Simulation summary

transition-state theory on HSE06-D3(BJ)//r²SCAN+rVV10 with a ωB97M-V cluster correction gives the reaction PH3(g) → PH2* + H* (dissociative adsorption) at the two atoms of one dimer (bare Si and bare Si) on otherwise H-covered Si(001)-2×1 (2.36 nm² cell) (remark: r2SCAN+rVV10 missed its lab check on barriers) a log10(rate/s⁻¹) per free site from the gas at 1 Torr, 400 °C of 3.7, a log10(rate/s⁻¹) per free site from the gas at 1 Torr, 600 °C of 3.4, a log10(rate/s⁻¹) per free site from the gas at 1 Torr, 800 °C of 3.3, a log10(rate/s⁻¹) per free site from the gas at 1 Torr, 1000 °C of 3.2, a common logarithm of the rate constant in s⁻¹ for the adsorbed reactant to cross the barrier at 400 °C of 6.6 and a common logarithm of the rate constant in s⁻¹ for the adsorbed reactant to cross the barrier at 600 °C of 7.9.